Calculated properties

At the r2SCAN+rVV10 level, Na2TlCl5 (Cmcm, orthorhombic) shows a hole mass (along c) of 0.40 m_e and a hole mass (along b) of 11 m_e.

According to r2SCAN+rVV10, Sb3TeAt7 (P3m1, trigonal) has an electrons per atom (filled shells, Sb 5s) of 2.0, a band centre from the valence band top (filled shells, Sb 5s) of -8.41 eV, an electrons per atom (filled shells, Sb 5p) of 2.6, an electrons per atom (filled shells, Te 5s) of 1.9, a band centre from the valence band top (filled shells, Te 5s) of -10.67 eV and an electrons per atom (filled shells, Te 5p) of 4.2.